DFT results

formula; symmetry; case; functional; remark; result; lab value
monoclinic NiPtTi₂Si₄; #6; -; DFT-PBE; -; volume 15.0 Å³/atom; -
AlB5As6; Amm2; at 1 GPa; PBE+D3(BJ); -; "longest distance from As to its first shell of neighbours 2.033 Å; change in volume -3.328 %"; -
Ga2S3; -; sheet; HSE06@PBE; -; electron affinity 5.85 eV; -
rhombohedral Al₂Sc₂YN₅; #166; -; DFT-PBE; -; volume 11.0 Å³/atom; -
monoclinic WPtSe₄; #10; under 4 GPa; rev-vdW-DF2; -; "longest distance from Se to its first shell of neighbours 2.573 Å; change in volume -6.932 %"; -
orthorhombic SnSi₂Ge₃; #44; -; DFT-PBEsol; -; formation energy 0.04 eV/atom; -
monoclinic Mo₂TiHfC₄; #12; -3% [010] uniaxial strain, lateral dimensions fixed; r2SCAN+SOC; -; density of states within about 0.2 eV of the Fermi level 0.261 states/eV per atom; -
orthorhombic ZrSi₃O₈; #65; -; DFT-PBEsol; -; volume 9.0 Å³/atom; -
beta-Ga2O3; C2/m; -1% uniaxial strain along [010]; HSE06@PBE; -; calculated smallest direct gap 3.710 eV; unstrained Ga2O3 (β, C2/m): smallest direct gap = 4.9 eV (ARPES)
Ni2AlFe; P4/mmm; +1.5% uniaxial strain along [001]; DFT-PBE; -; "lattice constant a 2.658 Å; lattice constant c 6.676 Å; density 7.049 g/cm³; mean distance to the nearest neighbour 2.504 Å; shortest distance from Fe to its first shell of neighbours 2.534 Å; longest distance from Fe to its first shell of neighbours 2.658 Å"; -
CdHg7S6Te2; P3m1; -; Stillinger-Weber (force field); -; bulk modulus 59 GPa; -
tetragonal SnTaPb₂O₆; #123; in the Ca₂TaSnO₆ lattice; LAK; -; density of states within about 0.2 eV of the Fermi level 0.443 states/eV per atom; -
m-zirconium(IV) oxide; -; under +3.6% shear between [010] and [001]; DFT-PBE; doubtful: the differences between the cells may be largely numerical noise or rounding; hole mass (harmonic mean over directions) 2.622 m_e; -
Ni2Cu3; C2/m; -0.75% biaxial strain in the (100) plane; EAM (force field); -; volume 11.5 Å³/atom; -
tetragonal Ag₃LaBa₂O₆; #123; biaxial ε∥ = +3%, (110) plane; DFT-PBEsol; -; strain normal to the (110) plane -2.402 %; -
Al2GaNP2; P3m1; -; DFT-r2SCAN; -; volume 17.2 Å³/atom; -